Computed values

AgTa3O8 (silver tantalum oxide) in Pmmn / DFT (PBE) (remark: doubtful) / hole eff. mass (directional harmonic avg.): 3.479 m_0
CaMg2PBi in P3m1 / WC / hole eff. mass (directional harmonic avg.): 0.205 m_0
Ta3BiN4O4 in Cm / r2SCAN meta-GGA (remark: doubtful) / hole eff. mass (directional harmonic avg.): 1.368 m_0
Rb2FCl in Pma2, -1.5% [100] uniaxial strain / DFT (PBE) (remark: doubtful) / hole eff. mass (directional harmonic avg.): 8.726 m_0
In2Ga3AlP6 (indium gallium aluminum phosphide) in Cm / DFT (PBE) / hole eff. mass (directional harmonic avg.): 0.249 m_0
Sr2HfSnO6 (strontium hafnium tin oxide) in I4/m / DFT (PBEsol) (remark: doubtful) / hole eff. mass (directional harmonic avg.): 2.191 m_0
hexagonal lanthanum oxide in P-3m1, uniaxial ε_[1-100] = +2%, ε⊥ = 0 / DFT (PBE) (remark: doubtful) / hole eff. mass (directional harmonic avg.): 1.890 m_0
MgZnF4 in P-421m / DFT (PBE) (remark: doubtful) / hole eff. mass (directional harmonic avg.): 4.998 m_0
Cs2Pb2Cl3Br3 in P-4m2, under biaxial strain of +1% in the (001) plane / DFT (PBEsol) / hole eff. mass (directional harmonic avg.): 0.162 m_0 / strain-induced change in total energy: 1.222 meV/atom / average in-plane stress (σxx + σyy)/2 (tensile > 0): 0.563 GPa
rock-salt cesium chloride in Fm-3m / DFT-LDA (remark: doubtful) / hole eff. mass (directional harmonic avg.): 1.756 m_0
ZrO2 in Pca21 / LAK / hole eff. mass (directional harmonic avg.): 1.960 m_0
Mg4SnSiO8 in P3m1, +1.5% uniaxial strain along [0001], other dimensions held / DFT-LDA / hole eff. mass (directional harmonic avg.): 3.436 m_0 / strain-induced change in total energy: 2.422 meV/atom / uniaxial stress σ (positive in tension): 4.664 GPa